Calculated properties

hybrid DFT (HSE06) run on rhombohedral BiAlF₆ in R-3 finished: calculated minimum direct band gap = 7.073 eV